Computed values

We ran r²SCAN on La6Sb3Se2S (C2/m, no. 12) ([010] axis strained uniaxially by -1.5%) (remark: without LO-TO splitting) and found that its ω_max(Γ) is 194 cm^-1.

We ran MACE-MPA-0 (machine-learned potential) on C40 vanadium disilicide (P6222, no. 180) (+1% biaxial strain parallel to (11-20)) (remark: without LO-TO splitting) and found that its ω_max(Γ) is 382 cm^-1.

We ran GGA-PBEsol on WPd2In (P4/mmm, no. 123) (remark: without LO-TO splitting) and found that its ω_max(Γ) is 177 cm^-1.

We ran r²SCAN on BaAu2O4 (I41/a, no. 88) (+2.4% axial strain along [001] at fixed cross-section) (remark: without LO-TO splitting) and found that its ω_max(Γ) is 599 cm^-1.

When Zr2FeGe (P21/m, no. 11) is calculated with SevenNet-0 (machine-learned potential) (remark: without LO-TO splitting), the ω_max(Γ) is 258 cm^-1.

When Ba2Sb2O5 (P21/c, no. 14) is calculated with GGA-PBEsol (remark: without LO-TO splitting), the ω_max(Γ) is 628 cm^-1.

When Ta2PtPd (Cmmm, no. 65) (+1% biaxial strain parallel to (001)) is calculated with GGA-PBEsol (remark: without LO-TO splitting), the ω_max(Γ) is 194 cm^-1.

We ran GGA-PBEsol on Sc2PBi (P63/mmc, no. 194) (remark: without LO-TO splitting) and found that its ω_max(Γ) is 337 cm^-1.

When BiGaO3 (R-3, no. 148) is calculated with DFT-LDA (remark: without LO-TO splitting), the ω_max(Γ) is 672 cm^-1.

When Y2Ni2Ga (Immm) (-1.5% biaxial strain in the (001) plane) is calculated with r²SCAN (remark: without LO-TO splitting), the ω_max(Γ) is 226 cm^-1.

We ran GGA-PBEsol on Ag2Ga2STe3 (C2) (at 1.5 GPa) (remark: without LO-TO splitting) and found that its ω_max(Γ) is 323 cm^-1.

We ran PET-OMAD-S (machine-learned potential) on Nb2Ta4Mo3 (P-3m1, no. 164) (remark: without LO-TO splitting) and found that its ω_max(Γ) is 220 cm^-1.